Computed values

MACE-MPA-0 (machine-learned potential) gives Sn3Zr6N2 (space group C2/m) a min. optical phonon freq. at Γ (imag. as negative) of 85.07 cm^-1. SevenNet-0 (machine-learned potential) predicts that ZrHf2SiSe8 (space group P-42m) has a min. optical phonon freq. at Γ (imag. as negative) of 31.73 cm^-1. PET-OMat-S (machine-learned potential) gives LaSiBi2 (space group P4/mmm) a min. optical phonon freq. at Γ (imag. as negative) of 65.73 cm^-1. MACE-MPA-0+D3(BJ) (machine-learned potential) predicts that C28H18N2O2 (space group P21/c) (at 4.5 GPa) (remark: doubtful: it relaxed to a cell whose proportions differ from the given one's by over 8%) has a min. optical phonon freq. at Γ (imag. as negative) of 14.31 cm^-1. rVV10 predicts that PdOF3 (space group C2/m) has a min. optical phonon freq. at Γ (imag. as negative) of -96.68 cm^-1. SevenNet-l3i5+D3(BJ) (machine-learned potential) gives lanthanum pyrosilicate (space group C2/m) a min. optical phonon freq. at Γ (imag. as negative) of 48.94 cm^-1. DFT-HSE06 gives SnCoTiLi (space group F-43m) a min. optical phonon freq. at Γ (imag. as negative) of 212.2 cm^-1. rVV10 predicts that Ti3S4Te2 (space group C2/m) has a min. optical phonon freq. at Γ (imag. as negative) of 69.88 cm^-1. MACE-MPA-0 (machine-learned potential) gives V10SrO15 (space group Cmce) (under uniaxial strain of +3% in the [010] direction, other dimensions fixed) (remark: doubtful: it relaxed to a cell whose proportions differ from the given one's by over 8%) a min. optical phonon freq. at Γ (imag. as negative) of -237.6 cm^-1. DFT-PBEsol predicts that In3La (space group Pm-3m) has a min. optical phonon freq. at Γ (imag. as negative) of 73.72 cm^-1. SevenNet-0 (machine-learned potential) gives CdMg3S2Te2 (space group R3m) a min. optical phonon freq. at Γ (imag. as negative) of 28.48 cm^-1. rev-vdW-DF2 predicts that SnSSe (space group P63mc) ((0001) biaxial strain, ε = +3%) has a min. optical phonon freq. at Γ (imag. as negative) of 26.39 cm^-1. MACE-MPA-0 (machine-learned potential) gives SnCa2Te3 (space group P-3m1) a min. optical phonon freq. at Γ (imag. as negative) of 43.31 cm^-1. MACE-MPA-0 (machine-learned potential) predicts that AlMn2MoB4 (space group Pmmm) has a min. optical phonon freq. at Γ (imag. as negative) of 138.5 cm^-1. DFT-PBEsol gives TlLaSeTe (space group P-6m2) a min. optical phonon freq. at Γ (imag. as negative) of 31.65 cm^-1. MACE-MPA-0 (machine-learned potential) gives Al2Ti6O (space group P-3m1) a min. optical phonon freq. at Γ (imag. as negative) of 112.3 cm^-1. DFT-PBEsol predicts that Cu3CaSi2 (space group P6/mmm) has a min. optical phonon freq. at Γ (imag. as negative) of 120.8 cm^-1. MACE-MPA-0+D3(BJ) (machine-learned potential) predicts that Zn4MgSe4Te (space group R3m) has a min. optical phonon freq. at Γ (imag. as negative) of 22.91 cm^-1. DFT-PBEsol predicts that NbCsRb2O4 (space group I-42m) has a min. optical phonon freq. at Γ (imag. as negative) of 49.21 cm^-1. MACE-MPA-0 (machine-learned potential) predicts that NiCo5Si6 (space group C2/m) has a min. optical phonon freq. at Γ (imag. as negative) of 104.8 cm^-1. DFT-PBEsol gives C40 chromium disilicide a min. optical phonon freq. at Γ (imag. as negative) of 205.3 cm^-1. SevenNet-l3i5 (machine-learned potential) predicts that CuCaSrN (space group Cmcm) has a min. optical phonon freq. at Γ (imag. as negative) of 60.39 cm^-1. DFT-PBEsol gives LaPtGe2Si (space group I4mm) a min. optical phonon freq. at Γ (imag. as negative) of 89.68 cm^-1. rVV10 predicts that C22H32Te4 (space group P-1) has a min. optical phonon freq. at Γ (imag. as negative) of 21.62 cm^-1. DFT-PBEsol gives Nb10Sn7 (space group P-31m) a min. optical phonon freq. at Γ (imag. as negative) of 67.49 cm^-1. DFT-PBEsol gives GdBi2O4Cl (space group P4/mmm) (-1% biaxial strain in the (001) plane) a min. optical phonon freq. at Γ (imag. as negative) of 57.29 cm^-1. DFT-PBEsol gives Co5Zr (space group P6/mmm) a min. optical phonon freq. at Γ (imag. as negative) of 91.59 cm^-1. rVV10 predicts that C8H6I4 (space group P-1) has a min. optical phonon freq. at Γ (imag. as negative) of 28.15 cm^-1. PET-OMat-S (machine-learned potential) predicts that Co4PtFe3 (space group P4/mmm) has a min. optical phonon freq. at Γ (imag. as negative) of 73.79 cm^-1. DFT-PBEsol predicts that SnCr3 (space group Pm-3n) has a min. optical phonon freq. at Γ (imag. as negative) of 94.86 cm^-1. WC predicts that AuSr2P (space group R3m) has a min. optical phonon freq. at Γ (imag. as negative) of 65.02 cm^-1. PET-MAD-S 1.6 (machine-learned potential) predicts that Ga2CuPtSr (space group P4/nmm) has a min. optical phonon freq. at Γ (imag. as negative) of 22.35 cm^-1.